Calculated properties

GaAl2PAs2 (Cm), neutral Al vacancy (next to 2 As and 2 P), 36-atom cell | DFT-PBEsol (remark: doubtful: the moment doesn't fit the electron count, so bands are partly filled on this k-mesh) | net spin magnetisation per cell 0.779 Bohr magnetons | maximum spin magnetic moment on a single atom 0.116 Bohr magnetons
γ-tin nitride, neutral Sn-site vacancy (4-fold site), periodic cell with 28 atoms | mBJ | net spin magnetisation per cell 4 Bohr magnetons | maximum spin magnetic moment on a single atom 0.621 Bohr magnetons
ordered InSe<sub>0.75</sub>S<sub>0.25</sub> (#156), S-site Cl, site fraction 1/4 | DFT (LDA) (remark: doubtful: the moment doesn't fit the electron count, so bands are partly filled on this k-mesh) | net spin magnetisation per cell 0.556 Bohr magnetons | maximum spin magnetic moment on a single atom 0.087 Bohr magnetons
PtSiTi (#216), Ti-site Mn, doped with 12.5% manganese | DFT-PBE | net spin magnetisation per cell 3 Bohr magnetons | maximum spin magnetic moment on a single atom 3.446 Bohr magnetons
lanthanum rhodate (#62), La-site Sr, doped with 25% strontium | SCAN (remark: doubtful) | net spin magnetisation per cell 0.000 Bohr magnetons | maximum spin magnetic moment on a single atom 0.000 Bohr magnetons
CdZnS2 (P3m1), N substituting for S (next to 3 Cd and 1 Zn), 5.56% N | DFT-PBE (remark: doubtful) | net spin magnetisation per cell 0.329 Bohr magnetons | maximum spin magnetic moment on a single atom 0.083 Bohr magnetons
ordered Ga<sub>0.5</sub>Al<sub>0.5</sub>P (#8), neutral Al-site vacancy (site 3 of 3), periodic cell with 36 atoms | DFT-r2SCAN (remark: doubtful: the moment doesn't fit the electron count, so bands are partly filled on this k-mesh) | net spin magnetisation per cell 1.231 Bohr magnetons | maximum spin magnetic moment on a single atom 0.310 Bohr magnetons
α-silicon nitride (#159), N-site C (site 4 of 4), site fraction 1/16 | DFT-PBE | net spin magnetisation per cell 1 Bohr magnetons | maximum spin magnetic moment on a single atom 0.230 Bohr magnetons
ordered Ge<sub>0.125</sub>Si<sub>0.875</sub> (#160), Si-site In (site 1 of 7), site fraction 1/28 | RPBE (remark: doubtful: the moment doesn't fit the electron count, so bands are partly filled on this k-mesh) | net spin magnetisation per cell 0.555 Bohr magnetons | maximum spin magnetic moment on a single atom 0.040 Bohr magnetons
ordered In<sub>0.5</sub>Al<sub>0.5</sub>Sb (#115), neutral In-site vacancy, periodic cell with 32 atoms | DFT-PBEsol (remark: doubtful) | net spin magnetisation per cell 0.359 Bohr magnetons | maximum spin magnetic moment on a single atom 0.022 Bohr magnetons
wurtzite aluminum nitride (#186), neutral Al-site vacancy, periodic cell with 36 atoms | DFT-PBEsol (remark: doubtful) | net spin magnetisation per cell 3.001 Bohr magnetons
CoSiV (#216), neutral Si-on-vanadium antisite, periodic cell with 24 atoms | DFT-r2SCAN | net spin magnetisation per cell 0.982 Bohr magnetons | maximum spin magnetic moment on a single atom 0.100 Bohr magnetons
strontium metasilicate (#221), Si-site Sb, site fraction 1/8 | PBEsol+D3(BJ) (remark: doubtful) | net spin magnetisation per cell 0.478 Bohr magnetons | maximum spin magnetic moment on a single atom 0.146 Bohr magnetons
lanthanum oxide (#12), neutral La-site vacancy, -2.4% biaxial strain in the (10-10) plane, 30-atom supercell | DFT-PBEsol | net spin magnetisation per cell 3 Bohr magnetons | maximum spin magnetic moment on a single atom 0.301 Bohr magnetons
GaAl5N6 (Cm), neutral Al vacancy (site 5 of 5), 36-atom cell | mBJ | net spin magnetisation per cell 3 Bohr magnetons | maximum spin magnetic moment on a single atom 0.505 Bohr magnetons
ordered Si<sub>1.5</sub>Ge<sub>1.5</sub>N<sub>4</sub> (#6), N-site C (site 5 of 8), doped with 12.5% carbon | PBE+D3 | net spin magnetisation per cell 1 Bohr magnetons | maximum spin magnetic moment on a single atom 0.838 Bohr magnetons
Na2Mg2SbAs (Pmma), Te substituting for Sb, 1 in 4 | DFT-PBEsol (remark: doubtful: the moment doesn't fit the electron count, so bands are partly filled on this k-mesh) | net spin magnetisation per cell 0.555 Bohr magnetons | maximum spin magnetic moment on a single atom 0.012 Bohr magnetons
NaNbO3 (R3c), N substituting for O, 16.7% N | mBJ | net spin magnetisation per cell 1 Bohr magnetons | maximum spin magnetic moment on a single atom 0.793 Bohr magnetons
hexagonal sodium antimonide, neutral Sb-site vacancy, periodic cell with 24 atoms | mBJ | net spin magnetisation per cell 1 Bohr magnetons | maximum spin magnetic moment on a single atom 0.019 Bohr magnetons
BaSrTi2O6 (P4mm), neutral Ti vacancy (site 1 of 2), 30-atom cell | DFT-PBEsol | net spin magnetisation per cell 3.998 Bohr magnetons | maximum spin magnetic moment on a single atom 0.563 Bohr magnetons
InN<sub>3</sub>Sc<sub>2</sub> (#12), In-site Pb, doped with 25% lead | LAK | net spin magnetisation per cell 1 Bohr magnetons | maximum spin magnetic moment on a single atom 0.181 Bohr magnetons
phenacite-type germanium nitride, neutral interstitial Ge, periodic cell with 28 atoms | DFT (LDA) (remark: doubtful) | net spin magnetisation per cell 0.387 Bohr magnetons | maximum spin magnetic moment on a single atom 0.136 Bohr magnetons
trigonal lithium niobate, neutral Nb-site vacancy, periodic cell with 40 atoms | DFT-PBE | net spin magnetisation per cell 5 Bohr magnetons | maximum spin magnetic moment on a single atom 0.832 Bohr magnetons
InAlPAs (R3m), neutral As vacancy (next to 3 Al and 1 In), 32-atom cell | DFT-r2SCAN (remark: doubtful) | net spin magnetisation per cell 0.926 Bohr magnetons